DFT results

At the PBE level, a film, in (110) orientation, of NaTl (about 8 Å thick, with Pb for the outermost Na) shows a WF of 3.8 eV.